DFT results

amorphous Ga-Zn oxide (Ga:Zn = 2:1), Zn atom (bonded to 4 O; 3.45 Å from the defect) at interstitial H (charge +1; as a hydroxyl; nearest metals Ga at 2.3 Å, Zn at 2.5 Å, Zn at 2.5 Å, Ga at 2.9 Å and Ga at 3.1 Å)
functional: LAK on r2SCAN geometries
remark: such values missed their lab check; a learned potential made the glass
quadrupole coupling C_Q of ⁶⁷Zn: 5.7 MHz

pristine AlN(10-10), O atom (in C5H2F5O2; bonded to H and C, and to Al of the surface; donating an H bond to O) of reacted hexafluoroacetylacetone (enol) (split into C5H2F5O2 (on Al and N) and F (on Al)), coverage 1.08 × 10¹⁴ cm⁻²
functional: r2SCAN ΔSCF on r2SCAN+rVV10 geometries
remark: not checked against measurements; other products may be lower
core-level O 1s binding-energy shift (relative to O bonded to H and C in gaseous Hhfac): -1.02 eV
initial-state part of the O 1s shift (relative to O bonded to H and C in gaseous Hhfac): 0.14 eV
final-state (screening) part of the O 1s shift (relative to O bonded to H and C in gaseous Hhfac): -1.16 eV

hydroxylated hexagonal La2O3(0001), with 10.0 OH per nm², band of the O-H stretch of weakly hydrogen-bonded OH bonded to three La (the higher in wavenumber of 2 such; 2 modes per cell) at the reacting site after the step O-H* + HfCl4 → O-HfCl3* + HCl, 1.2 nm² cell
functional: rev-vdW-DF2
remark: such values missed their lab check in r2SCAN+rVV10; one of several forms of this termination; the product may have lower forms
harmonic wavenumber (intensity-weighted mean): 3630 cm-1

one additional C atom incorporated in an amorphous Ta₇₅Si₂₅ matrix, in one cell, at the highest saddle of the easiest endless path, with nearby atoms Si 1.95, Ta 2.04, Ta 2.06, Ta 2.16, Ta 2.46 Å away
functional: r²SCAN
remark: a learned potential made the glass
Bader charge of C: -1.86 e
rough partial volume of C: 6.9 Å³
largest displacement of a host atom (one of Ta): 0.42 Å

pristine (110) facet of rutile-type TiO₂, surface Ti atom (bonded to 5 O, and to O of the adsorbate; 1.0 Å below the adsorbate-free surface's top heavy atom) beside the adsorbed product of the step H2O → OH* + H* (H2O dissociates at a bond to H), coverage 0.87 × 10¹⁴ cm⁻²
functional: PBEsol ΔSCF on r2SCAN+rVV10 geometries
remark: its calibration, in a metal, may not carry over; the product may have lower forms; less sure, as electrons probably drifted into a level that the hole pulls down; less sure for a transition metal in a compound
core-level Ti 2p3/2 binding energy (from the vacuum level of the adsorbate-free surface, calibrated to one measured line): 463.61 eV

CoCl₂* decomposition to CoCl* + Cl* over Al/Co-terminated CoAl(110) with 17.6 atoms/nm² of predeposited cobalt, lateral cell area: 0.91 nm²
functional: r2SCAN+rVV10//rev-vdW-DF2
remark: this method puts whole depositions too far uphill; the energy of spin polarization is rev-vdW-DF2's; it may split as it lands; an adsorbed state may be short-lived; the slab's lower magnetic state isn't used; may be off by tenths of an eV, from the treatment of spin
reaction energy (each species adsorbed separately): -0.35 eV

Al(Me-amd)(C2H5)2 adsorbed on Al/Ru-terminated RuAl(110), Me-amd: N,N'-dimethylacetamidinate
functional: rev-vdW-DF2
zero-point energy change on adsorption: 0.01 eV
net Bader charge on the adsorbate: -0.05 e
work function change on adsorption (one adsorbate per 1.77 nm²): -1.04 eV
highest harmonic wavenumber of the adsorbate: 3070 cm-1

γ-InSe (R3m) with N on 3.12% of the Se sites (5.3×10²⁰ cm⁻³), bulk layered crystal, periodic array of neutral dopants, site beside 3 In (in its layer's upper half, along z), at the undoped r2SCAN+rVV10 lattice, site symmetry 3m, no spin-orbit coupling
functional: TASK on r2SCAN+rVV10 geometries
remark: not checked against measurements; another form is close in energy, and other methods may prefer it; its carriers are neither clearly free nor bound
magnetic moment per dopant: 0.94 μB
magnetic moment on N: 0.41 μB
magnetic moment on N's neighbors: -0.01 μB

Ta (No. 229), substitutional osmium dopant
functional: r²SCAN
Bader charge of Os: -1.89 e
magnetic moment of Os: 0 μB
relaxation volume: -5.5 Å³
shortest Os-Ta distance: 2.80 Å

NH₂NH on CH₂CHCH₂-precovered Ir(111) (2.9 CH₂CHCH₂/nm²), lateral cell area: 1.03 nm²
functional: rev-vdW-DF2
remark: the layer rearranges into a higher form than its reference, and a lower one may exist
shortest bond from adsorbate N to surface Ir: 2.11 Å
N-H bond length within the adsorbate: 1.03 Å
N-N bond length within the adsorbate: 1.45 Å

surface reaction BH₃(ads) + I(ads) → BH₂(ads) + HI(ads) on Cu(111)
functional: RPBE//rev-vdW-DF2
remark: not checked against measurements
reaction energy (each species adsorbed separately): 1.85 eV

interstitial hydrogen in amorphous indium hafnium zinc oxide (In:Hf:Zn = 3:1:2), mean across sites
functional: HSE06 (relaxed in HSE06)
remark: a learned potential made the glass; not checked against measurements
lowest single-hop barrier (charge +1, the proton moves to another O): 0.67 eV

Si(111), with one OH on each top Si atom, recoil ejection of Si from the surface, kick along the outward normal to the Si atom, which has 4 Si-Si bonds to the surface and lies 2.92 Å below the highest atom, 1.15 nm² cell at 0 K, one trajectory after a recoil of 13.62 eV
functional: r2SCAN molecular dynamics
greatest force pulling the Si back: 4.95 eV/Å
rise of the Si at the greatest force: 1.79 Å
angle of its flight from the normal (as the Si comes clear): 5 degrees
kinetic energy of its lateral motion (as the Si comes clear): 0.00 eV
kinetic energy of the slab (as the Si comes clear): 2.00 eV
largest displacement in the slab (as the Si comes clear): 2.78 Å

polar orthorhombic Hf₀.₅Zr₀.₅O₂ (space group Pca2_1) with 12.5% of the cations replaced by Ta and 6.25% of the anions replaced by N, fully relaxed at zero stress, one Hf₁₄Zr₁₄Ta₄O₆₀N₄ special quasirandom structure, uniform switching path that exchanges the polar and spacer layers
functional: GGA-PBEsol
remark: not checked against measurements; another path to the same state is lower
switching barrier: 102.5 meV per formula unit

zinc-blende GaP, niobium substituting for gallium, charge +1, spin 1/2, about D2d symmetry, nucleus: Nb with 4 P at 2.42 Å, part of the defect and with the most spin
functional: PBEsol on HSE06 geometries
remark: not checked against measurements
quadrupole coupling eQVzz/h of ⁹³Nb: -40.8 MHz

bare (111) surface of cubic bixbyite In₂O₃, Cl atom (bonded to Hf, and to In of the surface) of intact adsorbed HfCl4, coverage 0.56 × 10¹⁴ cm⁻²
functional: PBEsol ΔSCF on r2SCAN+rVV10 geometries
remark: not checked against measurements; partly dissociated, with a bond stretched by over 18%; at best metastable, as a reacted form is lower
core-level Cl 2p3/2 binding-energy shift (relative to Cl bonded to Hf in gaseous HfCl4): -2.42 eV

additional aluminum atom in the amorphous HfAl₂O₅ matrix, net charge +3, Fermi energy at midgap, cell average over ground-state sites
functional: r²SCAN
remark: not checked against measurements; a learned potential made the glass; the glass settled further in some cells
solution energy (against bulk Al): -3.25 eV
solution energy (against a free Al atom): -6.84 eV

Cl substituting for Si at the coincidence interface of B20 CoSi(001) with TiN(001), one solute per 0.77 nm² of interface, lattice-matched at 4:9 surface cells with a 0° twist, mismatch strain of -2.4% and -2.4% taken up by TiN
functional: r²SCAN
remark: this method missed its lab check; an idealized interface, with no sites tried inside the TiN; r2SCAN probably overstates its magnetism; the host has moments that may be an artifact; the interface was relaxed in a higher electronic state
Rice-Wang change in the work of separation per solute atom (negative if embrittling) (solute on the TiN fracture surface): -2.01 eV
change in the work of separation per area (solute on the TiN fracture surface): -0.42 J/m²

polar orthorhombic HfO₂ (No. 29), oxygen-oxygen pair (Oᵢ–Oᵢ), charge +2, at a 3-fold site of O, C1 symmetry, local vibrational mode: the 3rd highest of 3, mainly a stretch of O-O
functional: r²SCAN
remark: its lab check passed, but had no case like this
isotope shift of the harmonic wavenumber (¹⁸O in place of ¹⁶O at a nearby O and the O with the shortest nearest-neighbour distance of the defect's 3): -22.7 cm-1
isotope shift of the harmonic wavenumber (¹⁸O in place of ¹⁶O at an O 1.48 Å from the defect's O): -22.5 cm-1

amorphous In-Zn oxide (In:Zn = 1:2), O atom (bonded to 4 In at 2.15 to 2.30 Å), defect-free, quenched sample 4
functional: r2SCAN with semicore states
remark: such values missed their lab check; a learned potential made the glass; the sign means little, as η is near 1
quadrupole coupling C_Q of ¹⁷O: -1.93 MHz

Ru(acac)3(ads) on Ru(10-15) at a precoverage of 5.9 O nm⁻², 1.69 nm² cell, acac: acetylacetonate
functional: rev-vdW-DF2
remark: the layer rearranges into a higher form than its reference, and a lower one may exist; the search may have missed a lower arrangement of the layer
net Bader charge on the adsorbate: -0.56 e
work function change on adsorption: -1.77 eV
highest harmonic wavenumber of the adsorbate: 3104 cm-1

amorphous SiO₂ with 4.1 OH groups/nm², surface O atom (bonded to Si, and to Zn of the adsorbate; 0.4 Å below the adsorbate-free surface's top heavy atom; one of 2 alike) beside the adsorbed product of the step O-H* + O-Zn(OH)* → (O)2Zn* + H2O (earlier: ZnMe2 binds at O-H and loses Me as CH4, then H2O replaces the grafted group's Me with OH, releasing CH4), coverage 0.69 × 10¹⁴ cm⁻²
functional: PBEsol ΔSCF on r2SCAN+rVV10 geometries
remark: its lab check passed, but had no case like this; one small patch, and a learned potential made the glass; the surface is metastable, as it has a lower form; the product may have lower forms
core-level O 1s binding energy (from the vacuum level of the adsorbate-free surface, calibrated to one measured line): 536.99 eV
core-level O 1s binding-energy shift (relative to the substrate's own line): -1.17 eV

Mo₃Si (No. 223), hafnium diffusing by the vacancy mechanism, on the Mo sublattice, in a pair with one Mo vacancy
functional: optB86b-vdW on r2SCAN geometries
remark: not checked against measurements; activation energies built on it missed their lab check
migration barrier (in all three dimensions): 3.47 eV
top of the highest hop in which the guest moves (above the lowest guest-vacancy pair): 3.47 eV

O(Al)2 dangling-bond defect near the a-Al₂O₃/ML-MoS₂ interface, 1.2 Å into the amorphous Al2O3 from interface 1, total charge 0, reaction: O-H → bare O + H on a nearby anion
functional: RPBE
remark: one path at one site in one model; the end is hardly a minimum; not checked against measurements
reverse barrier: 0.03 eV
reaction energy (final less initial state): 0.07 eV

amorphous mixed oxide of indium, gallium and zinc in the atomic proportions 1:3:6, Zn atom (bonded to 4 O; 3.75 Å from the defect) at an O vacancy (charge 0; the missing O was bonded to 2 Ga and 2 Zn; nearest metals Ga at 1.5 Å, Zn at 1.6 Å, Zn at 2.3 Å, Ga at 2.7 Å and Ga at 3.5 Å)
functional: r²SCAN
remark: not checked against measurements; a learned potential made the glass; with the core hole its sign may differ
initial-state Zn 1s binding-energy shift (relative to its element's mean in the defect-free film): -0.27 eV
initial-state Zn 1s binding-energy shift (relative to the same atom without the defect): 0.00 eV

zinc-blende ZnS, cobalt in an interstitial position
functional: r²SCAN
Bader charge of the Co atom (defect charge +2): 0.88 e
Bader charge of the Co atom (defect charge +1): 0.61 e
Bader charge of the Co atom (defect charge 0): 0.26 e
Bader charge of the Co atom (defect charge -1): 0.02 e

4H-SiC, magnesium-silicon pair (Mg_{Si}–Si_{C}), Si on h and C on k, m = 1 μB at charge +1, m = 0 μB at charge 0, q = 0 in a metastable configuration
functional: DD-r2SCAN
remark: it has rearranged away from the named sites; one charge is never the lowest (negative U)
transition level above valence band (+1/0): 0.97 eV
transition level below conduction band (+1/0): 2.53 eV

Ti₂AlC (No. 194), niobium diffusing interstitially
functional: optB86b-vdW on r2SCAN geometries
remark: not checked against measurements
migration barrier (within the (001) plane): 0.44 eV
solution energy at the highest saddle (against bulk Nb): 2.54 eV
energy of the true interstitial above the lowest form, where it takes a host atom's site: 0.18 eV
migration barrier as a true interstitial, never resting on a host atom's site: 0.83 eV

O vacancy with added F near the interface of amorphous Al₂O₃ on β-Ga₂O₃(-201), 3.1 angstroms inside the Al₂O₃ (amorphous) from interface 1
functional: HISS
remark: one site in one model; shallow levels aren't counted
stable charge across the gap of β-Ga2O3: 1 e

AlCl adsorbates on θ-CuAl₂(101) with Al/Cu termination, lateral cell area: 1.41 nm²
functional: rev-vdW-DF2
work function (7.1 per nm²): 5.42 eV
mean Bader charge per adsorbate (7.1 per nm²): 0.26 e
work function (8.5 per nm²): 5.34 eV
mean Bader charge per adsorbate (8.5 per nm²): 0.27 e
work function (9.9 per nm²): 5.35 eV
mean Bader charge per adsorbate (9.9 per nm²): 0.24 e

monoclinic Ga₂O₃, carbon-zirconium pair (C_{O}–Zr_{Ga}), charge -1, on the Ga site with 6 O at 1.94 to 2.08 Å and the O site with 4 Ga at 1.87 to 2.08 Å, atom: Zr with 5 O at 2.02 to 2.30 Å and 1 C at 2.10 Å, part of the defect
functional: HSE06 ΔSCF on r2SCAN geometries
remark: such values missed their lab check, which had only other elements
core-level Zr 3d binding-energy shift (relative to Zr on Ga's site at charge +1): -2.22 eV

ordered Hf₀.₅Zr₀.₅O₂ (No. 7), scandium-hydrogen pair (Sc_{Hf}–Hᵢ), polar orthorhombic phase, Hf and Zr in alternate (001) planes, charge -1, spin 1/2, about C1 symmetry, nucleus: Zr with 7 O at 2.06 to 2.30 Å, with the most spin
functional: r2SCAN on HSE06 geometries
remark: this charge is never the stable one
net spin on the atom (in its Voronoi cell): 0.322 electrons